{"compound": "NiZnAs", "space_group": "P4/nmm", "method": "SevenNet-l3i5 (machine-learned potential)", "lowest optical phonon frequency at Γ (imaginary shown as negative) [cm-1]": 38.69}
{"compound": "zinc-blende AlN", "system": "+2.4% shear deformation between [001] and [110]", "method": "PET-OMAD-S (machine-learned potential)", "lowest optical phonon frequency at Γ (imaginary shown as negative) [cm-1]": 639.5}
{"compound": "NaCdIrH6", "space_group": "F-43m, #216", "method": "BLYP+D3(BJ)+SOC", "lowest optical phonon frequency at Γ (imaginary shown as negative) [cm-1]": 79.86}
{"compound": "2H delafossite YCuO2", "system": "uniaxially strained by -0.8% along [0001]", "method": "r²SCAN", "lowest optical phonon frequency at Γ (imaginary shown as negative) [cm-1]": 35.14, "mean electronic dielectric constant ε∞": 4.650, "isotropically averaged refractive index n(λ → ∞)": 2.156, "ne − no": -0.162}
{"compound": "VGeSb", "space_group": "I4mm", "system": "on the lattice of VGeAs", "method": "HSEsol", "lowest optical phonon frequency at Γ (imaginary shown as negative) [cm-1]": 219.0}
{"compound": "HfPdCuGa", "space_group": "F-43m, #216", "method": "vdW-DF2", "lowest optical phonon frequency at Γ (imaginary shown as negative) [cm-1]": 106.7}
{"compound": "Sc3Pt2Al", "space_group": "Immm, #71", "system": "-3% (001) biaxial strain", "method": "MACE-MPA-0 (machine-learned potential)", "lowest optical phonon frequency at Γ (imaginary shown as negative) [cm-1]": 58.87}
{"compound": "Mn2RuAl3", "space_group": "P4/mmm, #123", "method": "r²SCAN", "remark": "doubtful", "lowest optical phonon frequency at Γ (imaginary shown as negative) [cm-1]": 142.7}